{"formula": "CsSeO2F", "sg": "Pnma", "xc": "DFT-r2SCAN", "K0 [GPa]": 20}
{"formula": "BaSn2As2", "sg": "P63/mmc", "xc": "r2SCAN+rVV10", "K0 [GPa]": 45}
{"formula": "Mn3(AsO4)(OH)4", "sg": "Pnma", "xc": "r2SCAN+U", "D_calc [g/cm3]": 3.69, "formation energy ΔEcp relative to the most competing phases [meV per atom]": -8, "observed": "density 3.87 g/cm³ (flinkite, single crystal)"}
{"formula": "ordered Zr2Mn3In0.5Ga0.5", "sg": "P-3m1", "xc": "DFT-r2SCAN", "site magnetic moment (max.) [μB]": 3.59, "saturation magnetization [T]": 0.00, "magnitude of the spin polarisation of the Fermi-level density of states [%]": 0.00, "energy advantage of parallel spin alignment over the best alternative arrangement [meV per magnetic atom]": -15}
{"formula": "SrPtAs2O5", "sg": "Pmmn", "xc": "DFT-r2SCAN", "E_form [eV atom⁻¹]": -1.64}
{"formula": "In2SiO3", "sg": "Cmc21", "xc": "DFT-r2SCAN", "E_form [eV atom⁻¹]": -2.01}
{"formula": "Ag2TeO2", "sg": "P21/m", "xc": "r2SCAN+rVV10", "E_form [eV atom⁻¹]": -0.52}
{"formula": "YFeCo3Ni", "sg": "P-6m2", "xc": "DFT-r2SCAN", "net magnetization [μ_B/atom]": 1.28}
{"formula": "Cr2Ru3Al", "sg": "P-3m1", "case": "(21-32) surface", "xc": "DFT-r2SCAN", "work function φ [eV]": 4.31}
{"formula": "Rb3LiMn2ScF11", "sg": "P4/nmm", "xc": "r2SCAN+U", "cell volume per atom [Å³/atom]": 14.3}
{"formula": "Ba2ThZr4N8", "sg": "I4mm", "xc": "DFT-r2SCAN", "E_form [eV atom⁻¹]": -1.52}
{"formula": "BiCdO2Br", "sg": "I4mm", "xc": "r2SCAN+rVV10", "cell volume per atom [Å³/atom]": 18.7}
{"formula": "CaMg3S4", "sg": "I-42m", "xc": "DFT-r2SCAN", "E_form [eV atom⁻¹]": -1.75}
{"formula": "ZnGa2SiO6", "sg": "Cmcm", "xc": "DFT-r2SCAN", "cell volume per atom [Å³/atom]": 10.1}
{"formula": "TaFe2", "sg": "Fd-3m", "case": "(110) slab", "xc": "DFT-r2SCAN", "γ_surf [J m⁻²]": 2.93}
{"formula": "Ti2GeN", "sg": "P63/mmc", "xc": "DFT-r2SCAN", "D_calc [g/cm3]": 5.94, "formation energy ΔEcp relative to the most competing phases [meV per atom]": 24, "cohesive energy [eV atom⁻¹]": 5.81, "DOS(EF) [per eV per atom]": 0.50}